First-principles data

We ran HSE06+D3 on a 2D sheet of Sn<sub>2</sub>SSe<sub>3</sub> [Cm, #8] (1 layer) and found that its cleavage energy E<sub>cl</sub> is 0.21 J m-2. When a 2D sheet of 2H-tin disulfide (2 layers) is calculated with r²SCAN+D3(BJ), the cleavage energy E<sub>cl</sub> is 0.30 J m-2. We ran rVV10 on a 2D sheet of V<sub>2</sub>SnPtSe<sub>8</sub> [C2/m, #12] (2 layers) (remark: doubtful: the cells may differ in a second way, such as a distortion that only some of them made, so their differences needn't come from the stated change) and found that its cleavage energy E<sub>cl</sub> is 0.44 J m-2. We ran HSE06+D3 on a 2D sheet of In<sub>2</sub>TeSe [Cm, #8] (2 layers) and found that its cleavage energy E<sub>cl</sub> is 0.24 J m-2. We ran LDA on a sheet of Zr2TiTe6 [C2/m] (1 layer) and found that its cleavage energy E<sub>cl</sub> is 0.31 J m-2. When a 2D sheet of TeAsCl [P3m1, #156] (1 layer) is calculated with r²SCAN+D3(BJ), the cleavage energy E<sub>cl</sub> is 0.39 J m-2. When a 2D sheet of GeSeTe [P3m1, #156] (2 layers) is calculated with LDA, the cleavage energy E<sub>cl</sub> is 0.32 J m-2. When a 2D sheet of BiSbTe<sub>3</sub> [R3m, #160] (2 layers) is calculated with rev-vdW-DF2, the cleavage energy E<sub>cl</sub> is 0.37 J m-2. We ran rVV10 on a 2D sheet of Bi<sub>2</sub>Sb<sub>4</sub>S<sub>3</sub>Te<sub>6</sub> [Cm, #8] (1 layer) and found that its cleavage energy E<sub>cl</sub> is 0.40 J m-2. We ran PET-OMat-S+D3(BJ) (machine-learned potential) on a sheet of In3Ga5Se4S4 [Pm] (2 layers) and found that its cleavage energy E<sub>cl</sub> is 0.30 J m-2. When a 2D sheet of Mo<sub>3</sub>W<sub>2</sub>S<sub>9</sub>Se [Cm, #8] (2 layers) is calculated with rVV10, the cleavage energy E<sub>cl</sub> is 0.48 J m-2. We ran SevenNet-l3i5+D3(BJ) (machine-learned potential) on a 2D sheet of SnCu<sub>2</sub>Cl<sub>6</sub> [R3, #146] (4 layers) and found that its cleavage energy E<sub>cl</sub> is 0.24 J m-2.